According to r2SCAN+rVV10 shifted to the HSE06 gap, BaGeS4Si (P2_1/m, #11) has a refractive index at 589 nm (at 17° from a) of 2.36, a refractive index at 589 nm (at 35° from c) of 2.43 and a refractive index at 589 nm (along b) of 2.43. According to r2SCAN+rVV10 shifted to the HSE06 gap, C16H22N2O5 (P1, #1) has a refractive index at 589 nm (at 43° from c) of 1.54, a refractive index at 589 nm (at 30° from a) of 1.78 and a refractive index at 589 nm (at 46° from b) of 1.82. At the r2SCAN+rVV10 shifted to the HSE06 gap level, RbSmS4 (P4/nbm) shows a refractive index at 589 nm (across c) of 2.55 and a refractive index at 589 nm (along c) of 2.19. At the r2SCAN+rVV10 shifted to the HSE06 gap level, Cl8Li2PbPu (P-1, #2) shows a refractive index at 589 nm (at 34° from b) of 1.85, a refractive index at 589 nm (at 36° from a) of 1.96 and a refractive index at 589 nm (at 15° from c) of 2.00. At the r2SCAN shifted to the HSE06 gap + SOC level, Rb3Ac2BiS6 (C2/m) shows a refractive index at 589 nm (perpendicular to the ab plane) of 2.33, a refractive index at 589 nm (along b) of 2.51 and a refractive index at 589 nm (along a) of 2.51. According to r2SCAN+rVV10 shifted to the HSE06 gap, HfPdSe2 (P2_1/c, #14) has a refractive index at 589 nm (at 8° from a) of 3.46, a refractive index at 589 nm (nearly perpendicular to the ab plane) of 3.90 and a refractive index at 589 nm (along b) of 4.28. According to r2SCAN shifted to the HSE06 gap + SOC, CuInZrTe3 (P21/m) has a refractive index at 589 nm (nearly perpendicular to the ab plane) of 4.36, a refractive index at 589 nm (along b) of 4.06 and a refractive index at 589 nm (at 4° from a) of 4.26. At the r2SCAN shifted to the HSE06 gap level, CaMg3O4 (Cmmm, #65) shows a refractive index at 589 nm (along a) of 1.78, a refractive index at 589 nm (along b) of 1.77 and a refractive index at 589 nm (along c) of 1.77. According to r2SCAN+U shifted to the HSE06 gap, Cs6Cr2O7 (P21/c) has a refractive index at 589 nm (along b) of 1.83, a refractive index at 589 nm (nearly perpendicular to the ab plane) of 1.84 and a refractive index at 589 nm (at 4° from a) of 1.86. At the r2SCAN+rVV10 shifted to the HSE06 gap level, C15H8F2O (Pmn2_1, #31) shows a refractive index at 589 nm (along a) of 2.20, a refractive index at 589 nm (along b) of 1.58 and a refractive index at 589 nm (along c) of 1.85. At the r2SCAN shifted to the HSE06 gap level, CuGe12P3Si16 (P1, #1) shows a refractive index at 589 nm (at 23° from a) of 4.32, a refractive index at 589 nm (at 38° from c) of 4.47 and a refractive index at 589 nm (at 51° from b) of 4.48. According to r2SCAN shifted to the HSE06 gap, AlC3Sc3 (Pnma, #62) has a refractive index at 589 nm (along a) of 4.95, a refractive index at 589 nm (along b) of 3.97 and a refractive index at 589 nm (along c) of 4.16. At the r2SCAN+rVV10 shifted to the HSE06 gap level, Hg3S2 (Fdd2) shows a refractive index at 589 nm (along a) of 3.45, a refractive index at 589 nm (along b) of 3.28 and a refractive index at 589 nm (along c) of 3.04. According to r2SCAN+rVV10 shifted to the HSE06 gap, C14H18N4 (Pc, #7) has a refractive index at 589 nm (at 11° from a) of 1.63, a refractive index at 589 nm (at 32° from c) of 1.99 and a refractive index at 589 nm (along b) of 2.01. At the r2SCAN+rVV10 shifted to the HSE06 gap level, CaCl6Hg2 (P-1, #2) shows a refractive index at 589 nm (at 35° from b) of 1.81, a refractive index at 589 nm (at 37° from c) of 1.85 and a refractive index at 589 nm (at 45° from a) of 2.02. At the r2SCAN+rVV10 shifted to the HSE06 gap level, Cs2KCd2Cl7 (I4/mmm) shows a refractive index at 589 nm (across c) of 1.74 and a refractive index at 589 nm (along c) of 1.75. At the r2SCAN+U+rVV10 shifted to the HSE06 gap level, Br8InTi2 (C2/m, #12) shows a refractive index at 589 nm (at 33° from a) of 1.03, a refractive index at 589 nm (along b) of 1.99 and a refractive index at 589 nm (at 39° from c) of 2.30. At the r2SCAN shifted to the HSE06 gap level, Ca2O12Sc6Sr (P-3, #147) shows a refractive index at 589 nm (across c) of 2.00 and a refractive index at 589 nm (along c) of 2.04. At the r2SCAN shifted to the HSE06 gap level, MoNaO6P (P2_1/c, #14) shows a refractive index at 589 nm (along a) of 1.86, a refractive index at 589 nm (along b) of 1.93 and a refractive index at 589 nm (perpendicular to the ab plane) of 1.96. At the r2SCAN shifted to the HSE06 gap level, BaAu2F8 (I-4) shows a refractive index at 589 nm (across c) of 1.71 and a refractive index at 589 nm (along c) of 1.58. According to r2SCAN shifted to the HSE06 gap, NbO24P6Sb3 (R3, #146) has a refractive index at 589 nm (across c) of 1.83 and a refractive index at 589 nm (along c) of 1.81. According to r2SCAN+U shifted to the HSE06 gap, CaMg6NiO8 (P4/mmm, #123) has a refractive index at 589 nm (across c) of 1.81 and a refractive index at 589 nm (along c) of 1.77. At the r2SCAN+rVV10 shifted to the HSE06 gap level, Ba2GdInSe5 (Cmc2_1, #36) shows a refractive index at 589 nm (along a) of 2.79, a refractive index at 589 nm (along b) of 2.68 and a refractive index at 589 nm (along c) of 2.77. At the r2SCAN shifted to the HSE06 gap level, La2S5U (Pnma, #62) shows a refractive index at 589 nm (along a) of 2.85, a refractive index at 589 nm (along b) of 2.87 and a refractive index at 589 nm (along c) of 2.97.